First-principles data

Within GGA-PBEsol, the Y-Au-Zn compound Y4Au3Zn (P4/mmm) is found to have a bulk modulus of 87 GPa.
Within GGA-PBEsol, the strontium silver germanide SrAgGe3 (I4mm) is found to have a bulk modulus of 67 GPa.
CrCo3 (Pm-3m) was studied in MEAM (force field), where its bulk modulus equals 204 GPa.
Within HSE06 hybrid DFT, the Sc-Ru-Ni compound Sc2RuNi (P4/mmm) is found to have a bulk modulus of 132 GPa.
Within MACE-MPA-0 (machine-learned potential), the Ta-Cu-Ag-Al compound TaCuAgAl (F-43m) is found to have a bulk modulus of 152 GPa.
Within HSE06 hybrid DFT, MgZn3Po4 (P-43m) is found to have a bulk modulus of 38 GPa.
Within HSE06 hybrid DFT, cubic perovskite NaTaO3 is found to have a bulk modulus of 217 GPa.
the lithium aluminum boride LiAl2B6 (P6/mmm) was studied in GGA-PBEsol, where its bulk modulus equals 178 GPa.
TiSe (P-6m2) was studied in GFN1-xTB (tight binding), where its bulk modulus equals 65 GPa.
the Ag-Pb compound Ag8Pb (I4/mmm) was studied in PET-MAD-S 1.6 (machine-learned potential), where its bulk modulus equals 76 GPa.
Within GGA-PBEsol, the rubidium potassium zinc phosphide Rb2K2ZnP2 (R-3m) is found to have a bulk modulus of 17 GPa.
Within SevenNet-l3i5 (machine-learned potential), Ru3PtGa4 (R-3m) is found to have a bulk modulus of 195 GPa.
the cadmium beryllium selenide Cd3Be2Se5 (Imm2) was studied in GGA-PBEsol, where its bulk modulus equals 58 GPa.
the Co-Ag compound Co2Ag (I4/mmm) was studied in GGA-PBEsol, where its bulk modulus equals 169 GPa.
the magnesium chromium iron boride MgCrFe2B4 (Pmmm) was studied in GGA-PBEsol, where its bulk modulus equals 193 GPa.
Within GGA-PBEsol, Mn5Ir (Cmmm) is found to have a bulk modulus of 194 GPa.